DFT results

## slab model of the antipolar orthorhombic Pbca ZrO₂ (011) surface (free-standing, 5 cation layers), bare slab, Miller indices for a 10.1 × 5.3 × 5.1 Å cell
r2SCAN+rVV10 results
remark: this method missed its lab check
(d_1,2 − d_bulk)/d_bulk for cation planes numbered from the surface (mean over both sides of the slab): -9.7 %
(d_2,3 − d_bulk)/d_bulk for cation planes numbered from the surface (mean over both sides of the slab): 4.5 %

## vacuum-separated HfO₂ (100) slab containing 8 cation planes and constructed from the non-centrosymmetric orthorhombic structure (space group Pca2_1), bulk P along [001], H₂O surface density of 2 per 25 Å² on each of the two faces
r2SCAN+rVV10 results
remark: not checked against measurements
(d_1,2 − d_bulk)/d_bulk for cation planes numbered from the surface (mean over both sides of the slab): 0.9 %
(d_2,3 − d_bulk)/d_bulk for cation planes numbered from the surface (mean over both sides of the slab): 0.2 %
(d_3,4 − d_bulk)/d_bulk for cation planes numbered from the surface (mean over both sides of the slab): 0.1 %
(d_4,5 − d_bulk)/d_bulk for cation planes numbered from the surface (mean over both sides of the slab): 0.1 %

## isolated slab with 3 metal-atom layers built from bulk P42/nmc Hf₀.₅Zr₀.₅O₂ in the (101) orientation, 3.6 × 3.6 × 5.2 Å cell setting, Hf/Zr ordered in alternate layers, 4 O removed per 45 Å² of each surface and 2 F added per atom removed
r2SCAN+rVV10 results
remark: not checked against measurements; the film left that phase as it relaxed, and what it became depends on the search; the phase may yet survive in DFT
(d_1,2 − d_bulk)/d_bulk for cation planes numbered from the face with higher E_vac: 5.1 %
(d_2,3 − d_bulk)/d_bulk for cation planes numbered from the face with higher E_vac: 6.4 %